{"formula": "Sb3As", "sg": "R3m", "xc": "AM05", "remark": "doubtful: the cell and its end members may not have kept one structure", "mixing energy relative to Sb and As in the R-3m structure [meV/atom]": 5.721}
{"formula": "Sb3As5", "sg": "R3m", "xc": "revPBE", "remark": "doubtful: it includes the strain energy of another functional's geometry", "mixing energy relative to Sb and As in the R-3m structure [meV/atom]": 4.595}